First-principles data

With DFT-PBEsol, we obtain for a neutral In vacancy (site 1 of 3) in Sc3In5 [Cmmm] (32-atom cell) an electronic DOS in a window of about ±0.4 eV centered on the Fermi energy of 0.671 states/eV per atom. Calculations on P_{Ni} in hexagonal barium nickelate [P6_3mc, #186] (x_P = 25%) with DFT-PBEsol yield an a of 5.584 Å, a c-axis lattice parameter of 4.790 Å, an average nearest-neighbor distance at the 6-coordinate dopant site of 1.721 Å and a per-atom volume change ΔV/V_0 of -0.153 %. With MACE-MPA-0 (machine-learned potential), we obtain for Ta substituting for Ga in wurtzite GaP [P63mc] (1 in 18) a substitution energy E_sub of 1.39 eV. With PET-OMAD-S (machine-learned potential), we obtain for a (110) slab of tetragonal CuMg3Rh2 [P4/mmm, #123] (8.9 Å slab) a specific surface energy of 1.45 J/m². Calculations on Sb_{Al} in CsCl-type ruthenium aluminide (x_Sb = 25%) with PBEsol+DMFT yield a maximum PM-phase persistent d-shell moment of 0.061 μB and a maximum equal-time d-shell moment of 1.380 μB. Calculations on a (001) slab of powellite (calcium molybdate) (5.7 Å slab) with DFT (LDA) yield an E_vac − E_CBM of 4.09 eV. With DFT-r2SCAN, we obtain for a (110) slab of tetragonal Pd5Rh [P4/mmm, #123] (3.9 Å slab) a specific surface energy of 1.86 J/m². Calculations on a (10-10) slab of hexagonal FeGeTa [P-62m, #189] (5.4 Å slab) with DFT-r2SCAN yield a net spin moment of 0.79 μ_B/atom. With DFT-HSE06, we obtain for trigonal AsCoO6Sr [P312, #149] an a of 4.857 Å, a c-axis lattice parameter of 5.411 Å, a D_calc of 4.769 g/cm3, a nearest-neighbor distance averaged over all atoms of 1.897 Å and a minimum interatomic distance of 1.817 Å. With DFT-PBEsol, we obtain for tetragonal Cl3Li2Tl [P-4m2, #115] an average volume per atom of 22.4 Å³ per atom. Calculations on a (010) slab of orthorhombic Cd3Mg2S5 [Imm2, #44] (10.2 Å slab) with HISS+SOC yield a calculated minimum direct energy gap of 3.389 eV. With rVV10, we obtain for In substituting for Ta in 1T-TaS2 [P-3m1] (1 in 9) a substitution energy E_sub of 2.38 eV. Calculations on a (11-20) slab of rhombohedral Cd3Hg2SeTe4 [R3m, #160] (9.1 Å slab) with DFT-r2SCAN yield an E_vac − E_CBM of 4.06 eV. With RPA@r2SCAN, we obtain for tetragonal potassium sodium niobate [P4/mmm, #123] a heat of formation of -2.65 eV/atom. Calculations on Vac_{Bi}^0 (next to 1 As and 6 S) in monoclinic AsBi3S3 [P2_1/m, #11] (28-atom cell, μ_i = μ_i(pure element)) with DFT (LDA) yield an E_f of 3.90 eV. Calculations on tetragonal Al2CuSc3 [P4/mmm, #123] with DFT-PBEsol yield an elastic constant C33 of 103.7 GPa, an elastic constant C44 of 79.08 GPa, a polycrystalline Poisson's ratio ν (Hill average) of 0.272, a polycrystalline longitudinal elastic wave velocity v_l of 6.188 km/s, a polycrystalline transverse sound velocity of 3.463 km/s and a Debye characteristic temperature from elastic data of 436.7 K. Calculations on tetragonal I2La2O8Sb3Y [I4mm, #107] with DFT-r2SCAN yield a heat of formation of -2.46 eV/atom. Calculations on Ni_{Zn} (site 4 of 4) in triclinic Ir3Zn7 [P-1, #2] (substituted fraction x = 1/21) with DFT-HSE06 yield a substitution energy E_sub of -0.05 eV. Calculations on a neutral H vacancy in Sr4N2HBr [R-3m] (32-atom cell, from the pure elements) with BLYP+D3 (remark: doubtful: it includes the strain energy of another functional's geometry) yield an E_f of 1.92 eV. With DFT-HSE06, we obtain for Sn_{Si}^0 (site 2 of 2) in monoclinic Ge9Si2Sn [Cm, #8] (36-atom cell, μ_i = μ_i(pure element)) (remark: doubtful: it includes the strain energy of another functional's geometry) an E_f of 0.30 eV. Calculations on Vac_{Ba}^0 (next to 2 Au and 10 Zn) in orthorhombic AuBa2Zn3 [Fmmm, #69] (36-atom cell, μ_i = μ_i(pure element)) with DFT-HSE06 (remark: doubtful: it includes the strain energy of another functional's geometry) yield an E_f of 2.32 eV. With vdW-DF2, we obtain for trigonal AsBr6La6Sb2 [P-31m, #162] (remark: doubtful: it includes the strain energy of another functional's geometry) a mixing enthalpy with respect to P-3m1 La2SbBr2 and P-3m1 La2AsBr2 of 6.237 meV/atom. With LAK, we obtain for C_{O} in double perovskite GeLa2MgO6 (x_C = 16.7%) a calculated largest gap near E_F of 1.241 eV and a calculated energy of the lowest unoccupied state relative to the highest occupied state of 0.458 eV. With DFT-HSE06, we obtain for Ca2MgAsSb [Cmc21] a calculated energy band gap of 1.66 eV. With DFT-HSE06, we obtain for tetragonal Cu3RuZn4 [P4/mmm, #123] an electronic DOS in a window of about ±0.4 eV centered on the Fermi energy of 0.262 states/eV per atom. With DFT-HSE06, we obtain for a (110) slab of beta-C2CuRb (9.5 Å slab) an ionization potential of 5.19 eV. With DFT-HSE06, we obtain for As_{Si} (next to 5 Ni, 2 Pd and 2 Pt) in monoclinic Ni5Pd2PtSi4 [Pm, #6] (substituted fraction x = 1/8) an electronic DOS in a window of about ±0.4 eV centered on the Fermi energy of 0.138 states/eV per atom. With DFT-HSE06, we obtain for orthorhombic AuTa5 [Cmmm, #65] an electronic DOS in a window of about ±0.4 eV centered on the Fermi energy of 0.691 states/eV per atom. With MACE-MPA-0 (machine-learned potential), we obtain for TiNi2Cu [P4/mmm] an average volume per atom of 12.5 Å³ per atom. With DFT-r2SCAN, we obtain for the (010) surface of Ti3InN [C2/m] (4.1 Å film) a specific surface energy of 1.70 J/m². Calculations on In_{Pb} in orthorhombic Hf2O6PbSr [Amm2, #38] (substituted fraction x = 1/4) with DFT-PBEsol yield a calculated largest gap near E_F of 1.800 eV and a calculated energy of the lowest unoccupied state relative to the highest occupied state of 0.353 eV. With OFR2, we obtain for trigonal indium(I) selenide [P-3m1, #164] (remark: doubtful) an electronic DOS in a window of about ±0.4 eV centered on the Fermi energy of 0.276 states/eV per atom.